First-principles data

formula, space group, case, functional, remark, DOS within ~0.2 eV of E_F [states/eV per atom]
Au3Sb2, Pbam, -, r2SCAN meta-GGA, doubtful, 0.364
La5Se4S(110), I4/mmm, 12.0 Å thick film, DFT (PBEsol), -, 0.612